{"formula": "Cs2HfF6", "sg": "P-3m1", "xc": "HSE", "calculated Eg^dir [eV]": 9.37, "theoretical density [g/cm3]": 5.01, "energy relative to competing phases [meV/atom]": -44}